First-principles data

We ran r2SCAN on Rh$_{2}$AuSn in Fm$\bar{3}$m and found that its bulk modulus B is 194 GPa. We ran r2SCAN on Zr$_{5}$Au$_{3}$ in P4/mmm and found that its bulk modulus B is 129 GPa.